Simulation summary

We ran r²SCAN on Fe3Rh (space group Pmmn, #59) (remark: doubtful: it relaxed to a cell whose proportions differ from the given one's by over 8%) and found that its formation energy is 0.00 eV/atom.

When CuEuTeF (space group P4/nmm, #129) is calculated with r²SCAN, the formation energy is -2.07 eV/atom.

When MgNiGa (space group I4mm) is calculated with LDA (remark: doubtful: it includes the strain energy of another functional's geometry), the formation energy is -0.30 eV/atom.

We ran LDA on Rh4Hf4Sb3As (space group P-43m, #215) (remark: doubtful: it includes the strain energy of another functional's geometry) and found that its formation energy is -0.96 eV/atom.

When InSb4Te7 (space group P-3m1, #164) is calculated with HSE (remark: doubtful: it includes the strain energy of another functional's geometry), the formation energy is -0.15 eV/atom.

We ran r²SCAN on Ti5Ge3C (space group P63/mcm, #193) and found that its formation energy is -0.86 eV/atom.

We ran r2SCAN-L on Ta2NbMoSe8 (space group Pmm2) (remark: doubtful: it includes the strain energy of another functional's geometry) and found that its formation energy is -0.85 eV/atom.

When Co4TaNb3 (space group P4/mmm, #123) is calculated with GGA-PBEsol, the formation energy is -0.04 eV/atom.

We ran revTPSS on Sn8PtNi7 (space group P-3m1, #164) (remark: doubtful: it includes the strain energy of another functional's geometry) and found that its formation energy is -0.34 eV/atom.

We ran r2SCAN+rVV10 on CuNi2S6 (space group C2/m, #12) and found that its formation energy is -0.33 eV/atom.

When Fe2TaP2 (space group P-3m1, #164) is calculated with RPA@r2SCAN, the formation energy is -0.48 eV/atom.

We ran SevenNet-l3i5 (machine-learned potential) on SnCd5S5Te (space group P3m1, #156) and found that its formation energy is -0.41 eV/atom.

When InRu5Hf4 (space group P4/mmm, #123) is calculated with MACE-MPA-0 (machine-learned potential), the formation energy is -0.68 eV/atom.

We ran GGA-PBEsol on SrGeBr6 (space group Fm-3m) and found that its formation energy is -1.04 eV/atom.

We ran HSE on Cu2HgSiSeS2Te (space group Cm) and found that its formation energy is -0.40 eV/atom.

We ran HSE on InZnSbSe (space group R3m, #160) (remark: doubtful: it includes the strain energy of another functional's geometry) and found that its formation energy is -0.42 eV/atom.

When In3Pu (space group Pm-3m, #221) is calculated with MACE-MPA-0 (machine-learned potential), the formation energy is -0.29 eV/atom.

We ran r²SCAN on PdCo2VN (space group P4/mmm, #123) and found that its formation energy is -0.29 eV/atom.

We ran rev-vdW-DF2 on GaInN2 (space group P-3m1) and found that its formation energy is -0.01 eV/atom.

When RuTeCl (space group C2/m, #12) is calculated with rev-vdW-DF2, the formation energy is -0.26 eV/atom.

When PtPdTm2Sb2 (space group P-4m2, #115) is calculated with GGA-PBEsol, the formation energy is -1.00 eV/atom.

We ran HSE on ZnSnCd3Se5 (space group R3m, #160) (remark: doubtful: it includes the strain energy of another functional's geometry) and found that its formation energy is -0.53 eV/atom.

We ran AM05 on Hf3Y4Ge3O18 (space group Cm, #8) (remark: doubtful: it includes the strain energy of another functional's geometry) and found that its formation energy is -2.81 eV/atom.

We ran HSE on Pd4La3Si4 (space group Immm, #71) and found that its formation energy is -1.07 eV/atom.

When CsKCu2C4 (space group P4/mmm) is calculated with r²SCAN, the formation energy is 0.20 eV/atom.

We ran LDA on Hf2PbBaO6 (space group Pmm2, #25) (remark: doubtful: it includes the strain energy of another functional's geometry) and found that its formation energy is -3.26 eV/atom.

When AlZnIr2 (space group Pm-3m, #221) is calculated with GGA-PBEsol, the formation energy is -0.58 eV/atom.

We ran PET-OMat-S+D3(BJ) (machine-learned potential) on Au2N4TeSe (space group P-1, #2) (P-1 ordering, 67% unlike pairs) (remark: doubtful: it relaxed to a cell whose proportions differ from the given one's by over 8%) and found that its formation energy is -0.03 eV/atom.

We ran r2SCAN+SOC on TaWNb2Si4Sb4 (space group I4mm) and found that its formation energy is -0.28 eV/atom.

We ran GGA-PBEsol on RuSrBa2O6 (space group I4/m, #87) and found that its formation energy is -2.24 eV/atom.

We ran r²SCAN on Co2TiTa (space group Pmmm, #47) (Pmmm ordering) and found that its formation energy is -0.32 eV/atom.

We ran PET-MAD-S 1.6 (machine-learned potential) on GaAl3Cd2S8 (space group C2, #5) and found that its formation energy is -1.11 eV/atom.